Calculations on ordered Sn₀.₁₂₅Ge₀.₈₇₅S₀.₂₅Se₀.₇₅ (space group Pm) with HSE06@PBE yield a theoretical bandgap energy of 1.1 eV.
With HSE06@PBE, we obtain for ordered Al₀.₅Ga₀.₅As (space group P4̄m2) (in the unit cell of AlGaP₂) a theoretical bandgap energy of 1.9 eV.
With HSEsol, we obtain for an ultrathin sheet of PbSb₂Te₄ a theoretical bandgap energy of 1.1 eV.
Measurements on CsAu (Pm-3m) find an optical gap of 2.6 eV (CsCl type, 298 K). Calculations on CsCl-type caesium auride with B3LYP yield a theoretical bandgap energy of 2.0 eV.
In the lab, SrHfO3 (cubic perovskite, Pm-3m) at ambient pressure shows a band gap of 6.1 eV. With GW (G0W0@PBE), we obtain for SrHfO3 (space group R3m) (at 10 GPa) a theoretical bandgap energy of 5.7 eV.
With HSE06@PBE, we obtain for ordered Na₀.₅Li₀.₅S (space group P6₃/mmc) (biaxially strained by +3% in the (0001) plane) a theoretical bandgap energy of 2.2 eV.
Calculations on Al₂ScIn₃N₆ (space group P31m) with GW (G0W0@PBE) yield a theoretical bandgap energy of 1.9 eV.
Calculations on TaGe (space group P6₃/mmc) with PW91 yield a theoretical bandgap energy of 0.0 eV.
In the lab, unstrained MgTe (β, wurtzite, P63mc) shows a band gap of 3.49 eV (direct). With GW (G0W0@PBE), we obtain for wurtzite magnesium telluride (space group P6₃mc) (biaxially strained by +4.5% in the (101̄0) plane) a theoretical bandgap energy of 3.1 eV.
Calculations on diindium pentatelluride (space group I4/m) with PBEsol0 yield a theoretical bandgap energy of 1.8 eV.
Calculations on an ultrathin sheet of ordered TiSe₀.₂₅S₁.₇₅ (+0.75% uniaxial strain along the shortest lattice vector) with r2SCAN (remark: doubtful: so small a gap may close between the k-points) yield a theoretical bandgap energy of 0.1 eV.
With PBE, we obtain for TiSiC₂ (space group P6₃mc) a theoretical bandgap energy of 1.2 eV.